Calculations on gaseous VBr (name: vanadium monobromide) with ωB97X-D3(BJ) yield a d(V–Br) of 2.380 Å.
Calculations on an adlayer of dmpd on Ru(0001) (1.02 nm² cell, dmpd: 2,4-dimethylpentadienyl) with RPBE//rev-vdW-DF2 (remark: not checked against measurements) yield a mean formation energy per adsorbate at 1.0 per nm², against CH₄(g) and H₂(g) of 6.97 eV, a mean formation energy per adsorbate at 2.0 per nm², against CH₄(g) and H₂(g) of 7.53 eV, a mean formation energy per adsorbate at 2.9 per nm², against CH₄(g) and H₂(g) of 8.58 eV and a mean formation energy per adsorbate at 3.9 per nm², against CH₄(g) and H₂(g) of 8.67 eV.